First-principles data

Compound & Space group & Theory & Result \\
\hline
Li(H2SeO3)(HSeO3) & Pc & r2SCAN & stiffness coefficient c46 0.0 GPa \\
CrHPO3·2H2O & P212121 & r2SCAN+U and HSE06 & stiffness coefficient c11 66.5 GPa; stiffness coefficient c12 46.7 GPa; stiffness coefficient c13 41.2 GPa; stiffness coefficient c22 78.5 GPa; stiffness coefficient c23 35.6 GPa; stiffness coefficient c33 53.0 GPa \\
Y3GaS6 & Cmc21 & r2SCAN & stiffness coefficient c44 25.4 GPa; stiffness coefficient c55 27.0 GPa; stiffness coefficient c66 24.8 GPa \\
C12H14CuN4O5 & C2 & r2SCAN+rVV10 and HSE06 & stiffness coefficient c44 10.0 GPa; stiffness coefficient c55 13.5 GPa; stiffness coefficient c66 8.7 GPa; stiffness coefficient c15 10.3 GPa; stiffness coefficient c25 4.2 GPa; stiffness coefficient c35 -9.0 GPa \\